DFT results

Ti2MnIn [P4/mmm], (110) surface, 6.4 Å film | HISS (remark: doubtful: it includes the strain energy of another functional's geometry) | surface energy per unit area 2.1 J/m2
Mn-Zn-Ga compound Mn2ZnGa [Fm-3m], (110) face, slab thickness = 8.3 Å | DFT (LDA) (remark: doubtful: it includes the strain energy of another functional's geometry) | surface energy per unit area 2.1 J/m2
Ge2SeTe [R3m], (11-20) surface, 4.1 Å film | DFT-PBEsol | surface energy per unit area 0.3 J/m2
MgO (magnesium oxide) [P6_3mc], (11-20) face, slab thickness = 8.1 Å | revTPSS (remark: doubtful: it includes the strain energy of another functional's geometry) | surface energy per unit area 1.4 J/m2 [lab value: MgO (Fm-3m): mean surface energy = 1.2 J/m² (approximate experimental value)]
Cu2SiSe3(010) slab [Cc], slab thickness = 17.4 Å | PBEsol+U (remark: doubtful: it includes the strain energy of another functional's geometry) | surface energy per unit area 0.5 J/m2
CeO (cerium oxide) [Fm-3m], (001) face, slab thickness = 14.8 Å | DFT (LDA) (remark: doubtful: it includes the strain energy of another functional's geometry) | surface energy per unit area 1.4 J/m2
Ti5In2Sb (titanium indium antimonide) [I4/mmm], (100) face, slab thickness = 4.1 Å | PET-OMAD-S (machine-learned potential) | surface energy per unit area 1.4 J/m2
TiRu3Al2 [Cmmm], (010) surface, 6.3 Å film | DFT (LDA) (remark: doubtful: it includes the strain energy of another functional's geometry) | surface energy per unit area 2.6 J/m2